Calculated properties

Crystal, Space group, Case, Method, Result, experiment
SrLa3Mg4, P4/mmm, -, DFT (r2SCAN), "near-Fermi-level density of states (DOS, window half-width ≈ 0.4 eV) 1.016 states/eV per atom", -
chalcopyrite zinc silicon diarsenide, I-42d, -3.6% (110) biaxial strain, HSEsol, calculated lowest direct bandgap 1.192 eV, "unstrained ZnSiAs2 (I-42d): smallest direct gap = 2.13 eV (300 K, A transition, electroreflectance)"